Simulation summary

Interstitial silver in α-quartz SiO2 in No. 154 (charge 0, spin 1/2, about C2 symmetry, nucleus: O with 2 Si at 1.62 Å, 4.57 Å from the atom with the most spin, mean of 2 alike) was studied in PBEsol on HSE06 geometries (remark: this charge is never the stable one), where its a_iso(¹⁷O) equals -6.36 MHz, its anisotropic ¹⁷O hyperfine coupling constant b (A∥ = a + 2b) equals -1.12 MHz, its eQV_zz/h at the ¹⁷O nucleus equals -4.53 MHz and its Voronoi atomic spin population ρ equals 0.007 electrons.
Within PBEsol on HSE06 geometries, substitutional fluorine on the oxygen site complexed with substitutional fluorine on the oxygen site in monoclinic HfO2 in No. 14 (charge -1, spin 1/2, on the O site with 3 Hf at a mean 2.08 Å and the O site with 3 Hf at a mean 2.08 Å, about C1 symmetry, nucleus: O with 4 Hf at 2.13 to 2.19 Å, 2.18 Å from the atom with the most spin) is found to have an a_iso(¹⁷O) of -3.14 MHz, an anisotropic ¹⁷O hyperfine coupling constant b (A∥ = a + 2b) of -5.60 MHz and a Voronoi atomic spin population ρ of 0.079 electrons.